Calculated properties

the reaction MoCp(CO)2(NO)* → MoCp(CO)2* + NO* on Mo(110) precovered with 1.1 (Cp) per nm², 1.75 nm² cell by harmonic transition-state theory on rev-vdW-DF2 (remark: this method missed its lab check on clean surfaces' barriers; only an estimate, as no saddle converged; may be too fast, as any rise to the separated fragments isn't counted) → log10 of the reaction probability per collision from the gas (300 °C, if the layer doesn't block it) 0.0
decomposition of surface-bound RuO4 to surface-bound RuO3 and O on Ru(0001) already carrying 5.9 O adatoms per nm², periodic surface cell of 1.02 square nanometres by harmonic transition-state theory on optB88-vdW//rev-vdW-DF2 (remark: the same calculation in rev-vdW-DF2 missed its lab check on clean surfaces' barriers; no saddle was found on the path; may be too fast, as any rise to the separated fragments isn't counted) → log10 of the reaction probability per collision from the gas (300 °C, if the layer doesn't block it) 0.0
reaction Ir(MeCp)(chd)* → Ir(cyclo[C(CH2)CHCHCHCH])(chd)* + H* on Ir(111) precovered with 1.2 (MeCp) per nm², 1.61 nm² cell, chd: 1,3-cyclohexadiene by harmonic transition-state theory on rev-vdW-DF2 (remark: this method missed its lab check on clean surfaces' barriers; any barrier to entering the layer is left out; may be too fast, as any rise to the separated fragments isn't counted) → log10 of the reaction probability per collision from the gas (300 °C, if the layer doesn't block it) -2.9
N2H4* → NH2NH* + H* on acac-precovered Rh(111) (1.3 acac/nm²), 1.57 nm² cell, acac: acetylacetonate by harmonic transition-state theory on RPBE//rev-vdW-DF2 (remark: any barrier to entering the layer is left out) → log10 of the reaction probability per collision from the gas (300 °C, if the layer doesn't block it) -5.4